Calculated properties

We ran harmonic transition-state theory on rev-vdW-DF2 on the reaction H2* + Cl* → HCl* + H* on Mo(321) precovered with 7.2 Cl per nm² (1.11 nm² cell) (remark: this method missed its lab check on clean surfaces' barriers; the barrier may be too high, as the path starts above the reactants' lowest state) and found that its log10 of the site-normalized forward rate constant in s⁻¹ at unit coverages, 200 °C is -4.0, its log10 of the site-normalized forward rate constant in s⁻¹ at unit coverages, 300 °C is -1.1, its log10 of the site-normalized forward rate constant in s⁻¹ at unit coverages, 400 °C is 0.9 and its lg(k_rev/s⁻¹) at 300 °C, site-normalised, unit coverages is 7.0.
We ran harmonic transition-state theory on rev-vdW-DF2 on the reaction H2* → 2 H* on Al/Cu-terminated η2-CuAl(001) (axes b < c < a) (remark: this method missed its lab check on barriers) and found that its 200 °C forward rate constant, log10(k/s⁻¹) is 6.2, its 300 °C forward rate constant, log10(k/s⁻¹) is 6.9, its 400 °C forward rate constant, log10(k/s⁻¹) is 7.3, its lg(k_rev/s⁻¹) at 300 °C, site-normalised, unit coverages is 6.1 and its common logarithm of the reaction probability per molecule striking the surface from the gas at 300 °C is -5.1.
When the reaction SiHI2* → SiI2* + H* on Si-terminated Mo3Si(110) precovered with 11.8 Si per nm² (1.35 nm² cell) is calculated with harmonic transition-state theory on optB88-vdW//rev-vdW-DF2 (remark: the same calculation in rev-vdW-DF2 missed its lab check on clean surfaces' barriers), the 200 °C forward rate constant, log10(k/s⁻¹) is 5.1, the 300 °C forward rate constant, log10(k/s⁻¹) is 6.4 and the 400 °C forward rate constant, log10(k/s⁻¹) is 7.4.
When the reaction Ti(N(CH3)2)2Cl* → Ti(N(CH3)2)Cl* + N(CH3)2* on Si/Ti-terminated C54-TiSi2(131) (axes a < b < c) is calculated with harmonic transition-state theory on r2SCAN+rVV10//rev-vdW-DF2 (remark: the same calculation in rev-vdW-DF2 missed its lab check on barriers), the 200 °C forward rate constant, log10(k/s⁻¹) is 0.2, the 300 °C forward rate constant, log10(k/s⁻¹) is 2.5, the 400 °C forward rate constant, log10(k/s⁻¹) is 4.2 and the lg(k_rev/s⁻¹) at 300 °C, site-normalised, unit coverages is 2.3.
We ran harmonic transition-state theory on r2SCAN+rVV10//rev-vdW-DF2 on the reaction Hf(cyclo[CCHCHCHCH])Cl* → HfCl* + cyclo[CCHCHCHCH]* on Hf/N-terminated HfN(100) (remark: the same calculation in rev-vdW-DF2 missed its lab check on barriers; the saddle is mainly another motion than the bond's breaking) and found that its 200 °C forward rate constant, log10(k/s⁻¹) is -10.8, its 300 °C forward rate constant, log10(k/s⁻¹) is -6.6, its 400 °C forward rate constant, log10(k/s⁻¹) is -3.6 and its lg(k_rev/s⁻¹) at 300 °C, site-normalised, unit coverages is 7.8.
When the reaction Cu(P(CH3)3)(Cp)* → Cu(Cp)* + P(CH3)3* on Al-terminated θ-CuAl2(001) precovered with 6.0 C2H5 per nm² (1.83 nm² cell) is calculated with harmonic transition-state theory on RPBE//rev-vdW-DF2 (remark: the surface itself rearranges; it may split as it lands; the layer rearranges into a higher form than its reference, and a lower one may exist; the search may have missed a lower arrangement of the layer; getting through the layer probably has a higher barrier; may be too fast, as any rise to the separated fragments isn't counted; the reactant is unbound in this method, so this means little), the 200 °C forward rate constant, log10(k/s⁻¹) is -23.7, the 300 °C forward rate constant, log10(k/s⁻¹) is -17.6 and the 400 °C forward rate constant, log10(k/s⁻¹) is -13.3.
When the elementary step CH3NCH* + * → CH3N* + CH* on Al-terminated NiAl(100) is calculated with harmonic transition-state theory on RPBE//rev-vdW-DF2, the 200 °C forward rate constant, log10(k/s⁻¹) is 2.4, the 300 °C forward rate constant, log10(k/s⁻¹) is 4.4, the 400 °C forward rate constant, log10(k/s⁻¹) is 5.9 and the lg(k_rev/s⁻¹) at 300 °C, site-normalised, unit coverages is 2.1.
We ran harmonic transition-state theory on optB88-vdW//rev-vdW-DF2 on the dissociation of adsorbed OCHC(C)CHO into adsorbed CHC(C)CHO and O on Ir(100) (remark: the same calculation in rev-vdW-DF2 missed its lab check on barriers) and found that its 200 °C forward rate constant, log10(k/s⁻¹) is -1.8, its 300 °C forward rate constant, log10(k/s⁻¹) is 0.9, its 400 °C forward rate constant, log10(k/s⁻¹) is 2.8 and its lg(k_rev/s⁻¹) at 300 °C, site-normalised, unit coverages is 5.4.
We ran harmonic transition-state theory on RPBE//rev-vdW-DF2 on the surface reaction BH2OCH(CH2N(CH3)2)(CH3)(ads) → dmap(ads) + BH2(ads) on Ni(111) (dmap: 1-dimethylamino-2-propoxide) (remark: a lower, chelated state may have been missed) and found that its 200 °C forward rate constant, log10(k/s⁻¹) is -0.7, its 300 °C forward rate constant, log10(k/s⁻¹) is 1.7 and its 400 °C forward rate constant, log10(k/s⁻¹) is 3.4.
We ran harmonic transition-state theory on r2SCAN+rVV10//rev-vdW-DF2 on the reaction Zr(CH3)* + H* → Zr* + CH4* on Al-terminated D023-ZrAl3(110) (remark: the same calculation in rev-vdW-DF2 missed its lab check on barriers; the saddle is only one stage's, and another may be higher; a lower minimum lies just before the saddle; DFT didn't follow the whole path) and found that its log10 of the site-normalized forward rate constant in s⁻¹ at unit coverages, 200 °C is 6.2, its log10 of the site-normalized forward rate constant in s⁻¹ at unit coverages, 300 °C is 7.2 and its log10 of the site-normalized forward rate constant in s⁻¹ at unit coverages, 400 °C is 7.9.
We ran harmonic transition-state theory on RPBE//rev-vdW-DF2 on the reaction Ru(PhEt)(chd)* + O* → Ru(chd)* + cyclo[C(CH2CH3)CH(O)CHCHCHCH]* on Ru(10-11) (PhEt: ethylbenzene, chd: 1,3-cyclohexadiene) (remark: an adsorbed state has a lower form, perhaps behind a barrier; a lower path, on which other bonds change too, may exist; only an estimate, as no saddle converged) and found that its log10 of the site-normalized forward rate constant in s⁻¹ at unit coverages, 200 °C is -1.8, its log10 of the site-normalized forward rate constant in s⁻¹ at unit coverages, 300 °C is 0.9 and its log10 of the site-normalized forward rate constant in s⁻¹ at unit coverages, 400 °C is 2.8.
We ran harmonic transition-state theory on optB88-vdW//rev-vdW-DF2 on N2O* dissociation to NO* + N* on Cl/Rh(111) with 6.0 Cl atoms/nm² (1.01 nm² cell) (remark: the same calculation in rev-vdW-DF2 missed its lab check on clean surfaces' barriers; the barrier may be too high, as the path starts above the reactants' lowest state) and found that its 200 °C forward rate constant, log10(k/s⁻¹) is 5.5, its 300 °C forward rate constant, log10(k/s⁻¹) is 6.6, its 400 °C forward rate constant, log10(k/s⁻¹) is 7.4, its lg(k_rev/s⁻¹) at 300 °C, site-normalised, unit coverages is -0.1 and its log₁₀ of the reaction probability per gas-surface collision at 300 °C, without blocking by the layer is -4.0.
When the reaction Co(acac)2* → Co(CH3C(O)CHC(CH2)O)(acac)* + H* on Co/Si-terminated CoSi(100) precovered with 2.6 N(CH3)2 per nm² (1.56 nm² cell, acac: acetylacetonate) is calculated with harmonic transition-state theory on r2SCAN+rVV10//rev-vdW-DF2 (remark: the same calculation in rev-vdW-DF2 missed its lab check on clean surfaces' barriers; the energy of spin polarization is rev-vdW-DF2's; the slab's lower magnetic state isn't used; may be too fast, as any rise to the separated fragments isn't counted; may be off by tenths of an eV, from the treatment of spin; may be bound too weakly, as this method favours another spin), the 200 °C forward rate constant, log10(k/s⁻¹) is 4.7, the 300 °C forward rate constant, log10(k/s⁻¹) is 5.9 and the 400 °C forward rate constant, log10(k/s⁻¹) is 6.8.
We ran harmonic transition-state theory on rev-vdW-DF2 on the Langmuir–Hinshelwood reaction of Ta(CH3O)3(NH)* with H* yielding Ta(CH3O)2(NH)* and CH3OH* on N-terminated epsilon-TaN(10-11) (remark: this method missed its lab check on barriers; a lower path, on which other bonds change too, may exist; only an estimate, as no saddle converged) and found that its log10 of the site-normalized forward rate constant in s⁻¹ at unit coverages, 200 °C is -9.6, its log10 of the site-normalized forward rate constant in s⁻¹ at unit coverages, 300 °C is -5.3, its log10 of the site-normalized forward rate constant in s⁻¹ at unit coverages, 400 °C is -2.3 and its lg(k_rev/s⁻¹) at 300 °C, site-normalised, unit coverages is 2.2.
We ran harmonic transition-state theory on r2SCAN+rVV10//rev-vdW-DF2 on cyclo[CH(SiI3)CHCHCHCH]* → (Cp)* + SiI3* on the Ni/Si-terminated NiSi(010) surface (axes b < a < c) (remark: the same calculation in rev-vdW-DF2 missed its lab check on barriers) and found that its 200 °C forward rate constant, log10(k/s⁻¹) is 0.8, its 300 °C forward rate constant, log10(k/s⁻¹) is 3.1, its 400 °C forward rate constant, log10(k/s⁻¹) is 4.7 and its common logarithm of the reaction probability per molecule striking the surface from the gas at 300 °C is 0.0.
We ran harmonic transition-state theory on rev-vdW-DF2 on CHCNH2* → CHCNH* + H* on Co/Si-terminated CoSi2(110) (remark: this method missed its lab check on barriers) and found that its 200 °C forward rate constant, log10(k/s⁻¹) is -0.4, its 300 °C forward rate constant, log10(k/s⁻¹) is 1.8, its 400 °C forward rate constant, log10(k/s⁻¹) is 3.4, its lg(k_rev/s⁻¹) at 300 °C, site-normalised, unit coverages is 5.0 and its common logarithm of the reaction probability per molecule striking the surface from the gas at 300 °C is 0.0.
When Si2H6* → 2 SiH3* over Ni-covered, Si-terminated NiSi2(111) at an Ni density of 15.6 nm⁻² (1.15 nm² cell) is calculated with harmonic transition-state theory on RPBE//rev-vdW-DF2 (remark: the surface itself rearranges; an adsorbate has partly split), the 200 °C forward rate constant, log10(k/s⁻¹) is 9.1, the 300 °C forward rate constant, log10(k/s⁻¹) is 9.9 and the 400 °C forward rate constant, log10(k/s⁻¹) is 10.5.
When decomposition of SiH3N(CH3)2* to N(CH3)2* + SiH3* on t-MoSi2(112) with Si termination and a precoverage of 5.6 I/nm² (1.24 nm² cell) is calculated with harmonic transition-state theory on optB88-vdW//rev-vdW-DF2 (remark: the same calculation in rev-vdW-DF2 missed its lab check on clean surfaces' barriers; the surface itself rearranges; the layer rearranges into a higher form than its reference, and a lower one may exist; the search may have missed a lower arrangement of the layer; may be too fast, as any rise to the separated fragments isn't counted), the 200 °C forward rate constant, log10(k/s⁻¹) is -1.4, the 300 °C forward rate constant, log10(k/s⁻¹) is 1.1, the 400 °C forward rate constant, log10(k/s⁻¹) is 2.8 and the log₁₀ of the reaction probability per gas-surface collision at 300 °C, without blocking by the layer is -15.0.
We ran harmonic transition-state theory on optB88-vdW//rev-vdW-DF2 on the reaction cyclo[CCHCHCHCH]* → CHCHCHCHC* on Si-terminated HfSi(210) (axes b < c < a) (remark: the same calculation in rev-vdW-DF2 missed its lab check on barriers; a much lower path may exist) and found that its 200 °C forward rate constant, log10(k/s⁻¹) is -5.3, its 300 °C forward rate constant, log10(k/s⁻¹) is -2.0, its 400 °C forward rate constant, log10(k/s⁻¹) is 0.3 and its log10 of the reverse rate constant in s⁻¹ at 300 °C is 0.0.
We ran harmonic transition-state theory on optB88-vdW//rev-vdW-DF2 on the reaction Ni(CO)4* → Ni(CO)3* + CO* on Ni-terminated δ-Ni2Si(100) (axes b < a < c) precovered with 4.8 I per nm² (1.05 nm² cell) (remark: the same calculation in rev-vdW-DF2 missed its lab check on clean surfaces' barriers; the layer rearranges into a higher form than its reference, and a lower one may exist; it may split as it lands; the saddle has no imaginary mode on a rigid slab; may be too fast, as any rise to the separated fragments isn't counted) and found that its 200 °C forward rate constant, log10(k/s⁻¹) is 12.2, its 300 °C forward rate constant, log10(k/s⁻¹) is 12.3 and its 400 °C forward rate constant, log10(k/s⁻¹) is 12.3.
When the reaction Zr(cyclo[C(CH2)CHCHCHCH])(CH3O)(MeCp)(CH3)* → Zr(CH3O)(MeCp)(CH3)* + cyclo[C(CH2)CHCHCHCH]* on Si-terminated ZrSi2(021) (axes c < a < b) is calculated with harmonic transition-state theory on r2SCAN+rVV10//rev-vdW-DF2 (remark: the same calculation in rev-vdW-DF2 missed its lab check on barriers), the 200 °C forward rate constant, log10(k/s⁻¹) is -1.5, the 300 °C forward rate constant, log10(k/s⁻¹) is 1.0, the 400 °C forward rate constant, log10(k/s⁻¹) is 2.8 and the lg(k_rev/s⁻¹) at 300 °C, site-normalised, unit coverages is -8.4.
We ran harmonic transition-state theory on optB88-vdW//rev-vdW-DF2 on the elementary step CHOH* + * → CH* + OH* on Al-terminated Ni2Al3(10-11) (remark: the same calculation in rev-vdW-DF2 missed its lab check on barriers) and found that its 200 °C forward rate constant, log10(k/s⁻¹) is 11.4, its 300 °C forward rate constant, log10(k/s⁻¹) is 11.8, its 400 °C forward rate constant, log10(k/s⁻¹) is 12.0 and its lg(k_rev/s⁻¹) at 300 °C, site-normalised, unit coverages is -13.5.
When the surface step Si3H8* + Cl* → SiH3SiH2SiH2* + HCl* on the Si-terminated (112) surface of tetragonal WSi2 with 8.0 pre-adsorbed Cl per nm² (1.24 nm² cell) is calculated with harmonic transition-state theory on rev-vdW-DF2 (remark: this method missed its lab check on clean surfaces' barriers; the surface itself rearranges; the layer rearranges into a lower form than its reference; the layer has a lower arrangement that the search missed; the barrier may be too high, as the path starts above the reactants' lowest state; the layer rearranges into a higher form than its reference, and a lower one may exist; may include a further rebuilding of the surface), the log10 of the site-normalized forward rate constant in s⁻¹ at unit coverages, 200 °C is -8.2, the log10 of the site-normalized forward rate constant in s⁻¹ at unit coverages, 300 °C is -4.8, the log10 of the site-normalized forward rate constant in s⁻¹ at unit coverages, 400 °C is -2.3 and the lg(k_rev/s⁻¹) at 300 °C, site-normalised, unit coverages is 2.7.
When hydrogen transfer from CH2CCC* to the Sc/Si-terminated ScSi(010) surface (c < a < b axis convention) to give CHCCC* and H* is calculated with harmonic transition-state theory on optB88-vdW//rev-vdW-DF2 (remark: the same calculation in rev-vdW-DF2 missed its lab check on barriers), the 200 °C forward rate constant, log10(k/s⁻¹) is 3.0, the 300 °C forward rate constant, log10(k/s⁻¹) is 4.8, the 400 °C forward rate constant, log10(k/s⁻¹) is 6.0 and the lg(k_rev/s⁻¹) at 300 °C, site-normalised, unit coverages is 6.4.